G0W0@ωB97X-D3(BJ)//ωB97X-D3(BJ) predicts that gaseous As(CF3)3 (name: tris(trifluoromethyl)arsine) (remark: not checked against measurements) has an ionisation energy of occupied level 9, counted from the highest, degenerate levels grouped of 20.8 eV, an ionisation energy of occupied level 10, counted from the highest, degenerate levels grouped of 22.5 eV, an ionisation energy of occupied level 11, counted from the highest, degenerate levels grouped of 24.0 eV, an ionisation energy of occupied level 12, counted from the highest, degenerate levels grouped of 24.8 eV and an ionisation energy of occupied level 13, counted from the highest, degenerate levels grouped of 38.7 eV.